Computed values

AgCuGa₂TeSe₃ (P1, no. 1)
functional: SevenNet-0 (machine-learned potential)
volume per atom: 26 Å3/atom

CaSCl (C2/m, no. 12)
functional: r²SCAN+D3(BJ)
volume per atom: 23 Å3/atom

Zn₂InAsN₄ (Pmn2₁, no. 31)
functional: PET-MAD-S 1.6 (machine-learned potential)
volume per atom: 12 Å3/atom

NiIrCu₁₂ (P-1, no. 2)
functional: HSE06
volume per atom: 12 Å3/atom

ordered Sr₀.₅Ca₀.₅ZnSi (P-3m1, no. 164)
functional: r²SCAN
volume per atom: 22 Å3/atom

LaPt₂B₂C (I4/mmm, no. 139)
functional: r²SCAN
volume per atom: 14 Å3/atom

Pt2CuIn (I4/mmm)
functional: PET-OMat-S (machine-learned potential)
volume per atom: 16 Å3/atom

NbCo4Ag (F-43m)
functional: PET-OMat-S (machine-learned potential)
volume per atom: 13 Å3/atom

TiCo₄Au (F-43m, no. 216)
functional: PBEsol
volume per atom: 12 Å3/atom

MgHgO2 (R-3m)
functional: LDA
volume per atom: 13 Å3/atom

MgCdZn2Se4 (Cm)
functional: PET-OMat-S+D3(BJ) (machine-learned potential)
volume per atom: 25 Å3/atom

TiFe₂Si (Fm-3m, no. 225)
functional: BEEF-vdW
volume per atom: 12 Å3/atom